First-principles data

With WC, we obtain for Lu3InC in Pm-3m an average DOS within approximately ±0.2 eV of the Fermi level of 0.133 states/eV per atom.
Calculations on C$_{7}$H$_{5}$P in Pc ([010] axis strained uniaxially by +1%) with HSE06+D3 (remark: doubtful: the cell may not be fully relaxed) yield a calculated energy band gap of 3.78 eV.
Calculations on Nb2RuAl3 in P63/mmc with HSE06 yield a formation energy of -0.57 eV/atom.
With HSE06, we obtain for intermetallic Sr$_{3}$Mg$_{2}$Ag$_{2}$Bi$_{4}$ in P-3m1 ((0001) in-plane biaxial strain of +2.4%) a calculated energy band gap of 0.00 eV.